Calculated properties

[r²SCAN] KBr2F (P-6m2): self-trapped hole (STH) binding energy = 0.89 eV, single-particle level of the hole polaron measured from the VBM = 2.15 eV
[r²SCAN] Rb2ZnSi2O6 (C222_1, No. 20): calculated smallest valence-to-conduction band separation at the same k-point = 4.76 eV
[r2SCAN+rVV10] CsLaRh4As4 (P4/mmm, No. 123): ΔHf = -0.84 eV/atom
[GGA-PBE] KTa2Se4 (P-6m2, No. 187): ΔHf = -0.99 eV/atom
[GGA-PBE] AcPt (Cmcm, No. 63): average volume per atom = 28.1 Å3/atom
[band alignment in G0W0 (on r2SCAN's bands)] Pb2Bi2O2S3(2 0 -1) surface (C2/m, No. 12): ionisation energy of the most stable surface (G₀W₀) = 5.85 eV, EA (G0W0) = 4.19 eV
[PBEsol] Si: the Si(001) surface with 1 B, 1 Ge and 1 Si added, structure fe5ebf: energy relative to the initial configuration = -1.83 eV
[r²SCAN] Sr2PtAu (Fm-3m, No. 225): average volume per atom = 25.9 Å3/atom